r2SCAN and r2SCAN+rVV10 gives In2AsP (P-4m2) an εs of 13.9. r2SCAN and HSE06 predicts that Sr2Ag(BO3)2 (C2/m) has an εs of 10.2. r2SCAN+U and HSE06 gives Ni2CoO2(BO3) ludwigite an εs of 8.8. r2SCAN+U and HSE06 predicts that CuFeV4O12 (C2) has an εs of 12.0. DFT (r2SCAN) gives Ba2TaN3 (C2/c, No. 15) an εs of 18.6. DFT (r2SCAN) predicts that CuAlSeS (Cc) has an εs of 8.4. r2SCAN and r2SCAN+rVV10 gives Tl4SiS4 (Cc, No. 9) an εs of 26.6. r2SCAN+U and HSE06 predicts that BaMn(SeO4)2 (R-3, No. 148) has an εs of 8.9. DFT (r2SCAN) gives ordered Sr0.5Ca0.5SnO3 (Pmc21, No. 26) an εs of 16.0. DFT (r2SCAN) predicts that ordered Ga1.5Al0.5O3 (R-3, No. 148) has an εs of 13.1. r2SCAN+U and HSE06 gives gillespite II (BaFeSi4O10) an εs of 7.5. DFT (r2SCAN) predicts that ordered Mg0.5Zn0.5O (P3m1, No. 156) has an εs of 11.0.